{"formula": "orthorhombic HfSi2O6", "sg": "#21", "xc": "PBE", "electron band mass [m_e]": 0.57}
{"formula": "trigonal ordered W0.5Mo0.5S2", "sg": "#164", "xc": "PBE+D3(BJ)", "atomic volume [Å3/atom]": 17.3}